Calculated properties

cubic Pd in Fm-3m, No. 225, Pt substitutional (Pt_Pd), 1 of 27 replaced | PBEsol (remark: doubtful) | density of states within about 0.4 eV of the Fermi level: 1.575 states/eV per atom